DFT results

crystal, space group, case, theory, remark, result
interstitial H atom near the interface of Al2O3 with Al0.25Ga0.75N(0001), -, "1.4 Å into the amorphous Al2O3 from interface 1, the Ga face, (0001), of Al0.25Ga0.75N against Al2O3, bonded to 1 H at charge +1, bonded to 1 Al + 1 Ga at charge -1", TASK, one site in one model; shallow levels aren't counted; the defect moves or rebonds away from this site; its depth differs with its charge, lowest-energy charge state with the Fermi level at the Al0.25Ga0.75N valence band edge 1 e; stable charge state for the Fermi level at the Al0.25Ga0.75N conduction band minimum -1 e
gaseous Ir(MeCp)(C2H4)⁺, -, "doublet, cation of: (ethylene)(methylcyclopentadienyl)iridium", ωB97X-D3(BJ), -, zero-point energy EZP 4.552 eV
the intermediate in the aqueous cleavage of the Si-Br bond of Si(SiH3)3-Br (a cluster model of silicon after a halogen's etch) by HF, -, "3 further explicit waters, etchant at 1 mol/L, associative path; at this point: adduct", ωB97M-V/SMD//B3LYP-D4, -, Wiberg bond index of the Si–Br bond to the leaving group 0.26; charge of the central Si in Knizia's intrinsic atomic orbital scheme 0.43 e; leaving-bromine IAO charge -0.69 e; Si-F WBO (newly formed bond) 0.45
RuAl, Pm-3m, "free-standing 1.05 nm thick (110) film, 5 atomic layers, with 7.9 Cl atoms/nm² adsorbed in an ordered layer on the top face, 300 K, current along [001]", RPBE on rescaled r2SCAN geometries, not checked against measurements; functionals differ widely on its moments; the adsorbed atoms are so close that they probably repel and overlap, ballistic conductance per unit width at E − EF = -0.2 eV 17.9 G₀/nm; ballistic conductance per unit width at E − EF = -0.1 eV 17.1 G₀/nm; ballistic conductance per unit width at E − EF = +0.1 eV 13.3 G₀/nm; ballistic conductance per unit width at E − EF = +0.2 eV 10.6 G₀/nm
orthorhombic-phase Hf0.5Zr0.5O2 layer contacted on both sides by tungsten (001), -, O atom (bonded to 1 W at 1.96 Å and 2 Zr at 2.07 to 2.14 Å; 1.9 Å into the orthorhombic Hf0.5Zr0.5O2 from the electrode's outer plane that the polarization points away from) in a stack, r2SCAN ΔSCF, atoms' shifts narrowly missed their lab check; one small model of the interface; the oxide's binding energies are probably too high, "XPS binding energy of O 1s with respect to the Fermi level, calibrated to a single experimental line 530.69 eV"
reaction Cu(P(CH3)3)(acac)(g) + 3/2 [Al(N(CH3)2)3]2(g) + 7/2 H2(g) → CuAl2(s) + Al(N(CH3)2)2(acac)(g) + P(CH3)3(g) + 7 HN(CH3)2(g), -, acac: acetylacetonate, r2SCAN+rVV10//rev-vdW-DF2, "this method missed its lab check, putting depositions too far uphill", "reaction energy (electronic) 1.81 eV; Gibbs reaction energy at 200 °C, all gases at 1 bar each -0.78 eV; Gibbs reaction energy at 300 °C, all gases at 1 bar each -1.40 eV; Gibbs reaction energy at 400 °C, all gases at 1 bar each -2.01 eV"
La substituting for Ga at the 180° domain wall on (21-30) in wurtzite GaN, -, "IDB* with kinks 2.5 u.c. apart, migration step = shift of the existing kinks, q = 0, A_wall = 87 Å² per defect", r2SCAN on r2SCAN+rVV10 geometries, not checked against measurements, defect–domain-wall binding energy (positive = attractive) 0.158 eV; absolute energy difference between the two domains 0.000 eV
RuO3 → RuO2 + O (gas phase), -, -, r2SCAN-D4//ωB97X-D3(BJ), not checked against measurements, bond dissociation energy (BDE) at 0 K 5.03 eV